Calculated properties

When Cd3SnSe4 (I-42m) is calculated with PET-OMAD-S (machine-learned potential) (remark: without LO-TO splitting), the highest-frequency Γ mode without LO–TO splitting is 178 cm-1. When Cs2CdCl2Br2 (I4/mmm, No. 139) is calculated with PET-OMat-S+D3(BJ) (machine-learned potential), the B0 is 18 GPa. When V2Ru2Pt3Au (Fmmm, No. 69) is calculated with SevenNet-l3i5 (machine-learned potential), the B0 is 246 GPa. When Mg2Co3Ga (R-3m, No. 166) (under biaxial strain of -1% in the (0001) plane) is calculated with SevenNet-l3i5 (machine-learned potential), the V/N is 13.9 Å^3/atom.